Calculated properties

LDA gives AgCdVSO₃ in P1, no. 1 a calculated smallest direct gap of 1.876 eV.
PBEsol+D3(BJ) predicts that Ca₄TeSIBr in P2/m, no. 10 has a density of states within about 0.4 eV of the Fermi level of 0.519 states/eV per atom.
HSE06 gives Lu2PdAg in P4/mmm (on the lattice of Sc2PdAg) a density of states within about 0.2 eV of the Fermi level of 0.505 states/eV per atom and a mean Fermi velocity of 7.092 10⁵ m/s.
LDA predicts that Ir₂CoNi in C2/m, no. 12 has a net moment of 0.50 μB per atom.
MS-B86bl predicts that Pd₃Sn in Pmmn, no. 59 has a density of states within about 0.2 eV of the Fermi level of 0.377 states/eV per atom.
r2SCAN gives WC-type molybdenum phosphide (strained +3% in shear between [0001] and [112̄0]) a density of states within about 0.2 eV of the Fermi level of 0.375 states/eV per atom, a mean Fermi velocity of 6.353 10⁵ m/s, a Drude plasma energy (mean over directions) of 5.486 eV, a resistivity times mean free path, ρλ (mean over directions) of 11.53 10⁻¹⁶ Ω m², an energy relative to the unstrained cell of 6.975 meV/atom and a shear stress of 5.194 GPa.
MACE-MPA-0 (machine-learned potential) gives NbMo4Pt2Al in P-4m2 a volume of 15.8 Å³ per atom.
LDA gives CuGePS in R3m, no. 160 a density of states within about 0.2 eV of the Fermi level of 0.080 states/eV per atom.
PET-MAD-S 1.6 (machine-learned potential) predicts that ScAgPb in F-43m has a bulk modulus of 69 GPa.
HSE06 predicts that ordered In₁.₅Ga₀.₅O₃ in R3, no. 146 has an energy of formation of -1.66 eV per atom.
OFR2 predicts that Hf₄BN₃ in Pm3̄m, no. 221 has a density of states within about 0.2 eV of the Fermi level of 0.274 states/eV per atom.
r2SCAN predicts that Cd₂HgS₃ in P4̄m2, no. 115 has a density of 5.639 g/cm³, a mean distance to the nearest neighbour of 2.548 Å, a lattice constant a of 4.173 Å, a lattice constant c of 17.64 Å and a mean distance from the S site to its 4 nearest neighbours of 2.552 Å.
r2SCAN gives TaVPd₁₀ in C2/m, no. 12 (remark: without LO-TO splitting) a top optical phonon of 234 cm⁻¹.
TM gives Al₃NPAs in P3m1, no. 156 (+1% biaxial strain parallel to (112̄0), zero out-of-plane strain) an energy relative to the unstrained cell of 2.474 meV/atom and a mean in-plane stress, positive in tension of 2.312 GPa.
rVV10 predicts that VSn₂S₂Se₄ in P3m1, no. 156 has a volume of 24.0 Å³ per atom.
LDA predicts that Zr₂N in Pnnm, no. 58 has a density of states within about 0.2 eV of the Fermi level of 0.534 states/eV per atom.